DFT results

The reaction C2H4(g) → C2H4* (addition to dangling bonds; one C atom bonds to each site) at the two atoms of one dimer (bare Ge and bare Ge) on clean Ge(001)-2×1 (2.56 nm² cell) was studied in transition-state theory on rev-vdW-DF2//r2SCAN+rVV10 (remark: r2SCAN+rVV10 missed its lab check on barriers), where its log10 of the gas-surface reaction rate in s⁻¹ per free site at a reactant gas pressure of 1 Torr and 300 °C equals 3.3, its log10 of the gas-surface reaction rate in s⁻¹ per free site at a reactant gas pressure of 1 Torr and 400 °C equals 3.1, its log10 of the gas-surface reaction rate in s⁻¹ per free site at a reactant gas pressure of 1 Torr and 500 °C equals 2.9, its log₁₀ of the first-order rate constant for reaction from the adsorbed state, in s⁻¹, at 300 °C equals 9.5, its log₁₀ of the first-order rate constant for reaction from the adsorbed state, in s⁻¹, at 400 °C equals 9.9 and its log₁₀ of the first-order rate constant for reaction from the adsorbed state, in s⁻¹, at 500 °C equals 10.2.